Calculated properties

compound	symmetry	functional	bulk resistivity times mean free path along the axis where the product is largest [×10⁻¹⁶ Ω m²]
tetragonal CaLa2In	P4/mmm	r²SCAN	50.4
monoclinic LaCe2Ge	P21/m	r²SCAN	79.9
Sr2Ag3Sn2	C2/m	r²SCAN	61.5
rhombohedral Ca4ZnTa3N8	R-3m	r²SCAN	30.8
monoclinic Ra2Yb(BO3)2	C2/m	r²SCAN	597
hexagonal CaPd3Ga2	P6/mmm	r²SCAN	60.2
SrCa8Pd6	R-3	r²SCAN	30.5
tetragonal ScNi4Al8	I4/mmm	r²SCAN	16.4
tetragonal Li4Pt	I4/m	r²SCAN	18.0
trigonal LaY2Se3	P-3m1	r2SCAN+rVV10	15.0
tetragonal ScRu4Ge3	I4/mmm	r²SCAN	22.8
NbNiRhCu	I-4m2	r²SCAN	13.3